First-principles data

r²SCAN+SOC run on Na₂VBr₂Cl₂ (Cmmm, No. 65) finished: local orbital moment on V with [0.03 1 0] as the spin quantisation axis = -0.006 μ_B
GW (G0W0 from r²SCAN) run on AgCu2AsS4 (I-42m) finished: theoretical bandgap energy = 1.00 eV
r²SCAN+SOC run on AgCu₂MnS₄ (I4̄2m, No. 121) finished: magnetocrystalline anisotropy constant = -0.037 MJ/m³, magnetic anisotropy ΔE = -0.035 meV per magnetic atom
r²SCAN with HSE06 band edges run on GaVO₄ (Cmcm, No. 63), Cl incorporated on the O sublattice (Cl_O), Wyckoff site 8f, x = 0, y = 0.24, z = 0.03, optimal growth conditions for forming this defect (remark: further charges may be stable) finished: defect formation energy at the valence band maximum (q = +1) = -0.70 eV
r²SCAN+rVV10 with HSE06 band edges run on alpha-Bi₂O₂(SeO₃), O self-interstitial (Oᵢ), optimal growth conditions for forming the defect (remark: further charges may be stable) finished: defect formation energy at the valence band maximum (q = 0) = 0.73 eV, defect formation energy at the valence band maximum (q = -2) = 4.69 eV
r²SCAN run on La₅Al₂As (I4/mcm, No. 140) finished: Al quadrupolar asymmetry parameter ηQ = 0.13
r²SCAN run on Zr3AuC2 (P63/mmc) finished: C44 = 59.8 GPa
r²SCAN+rVV10 shifted to the HSE06 gap run on CuC5N2H5I (P-1) finished: direct absorption coefficient at 589 nm = 11 per μm